formula & symmetry & case & theory & remark & result \\
\hline
Ba$_2$NiCrO$_6$ & P4/mmm & - & CHGNet 0.3.0 (machine-learned potential) & doubtful: it relaxed to a cell whose proportions differ from the given one's by over 8% & G$_{VRH}$ 44.33 GPa; aggregate Young's modulus Y (VRH) 115.9 GPa; elastic stiffness c11 156.8 GPa; elastic stiffness c12 78.55 GPa; elastic stiffness c13 74.45 GPa; elastic stiffness c33 135.6 GPa \\
ordered PbZr$_{0.5}$Ti$_{0.5}$O$_3$ & Amm2 & - & PBE0 & - & calculated band gap 4.0 eV \\
TaSbO$_5$ & Pm & (100) biaxial strain, ε = +1.6% & HSE06@PBE & - & calculated band gap 3.0 eV \\
HfZrRuN$_3$ & P2$_1$/m & - & DFT-PBE & - & E$_f$ -1.1 eV atom⁻¹ \\